Computed values

PBE0-D3(BJ) run on gas-phase reaction AlH2(NMe2) → AlH(NMe2) + H finished: Al-H internuclear distance to the outgoing ligand in the undissociated reactant = 1.583 angstrom, total Wiberg-Mayer bond index to the leaving ligand = 0.92, reciprocal of the compliance constant of the bond that breaks = 213 N/m, net Bader charge on the leaving group in the reactant = -0.74 e, D_e to unrelaxed fragments = 353 kJ/mol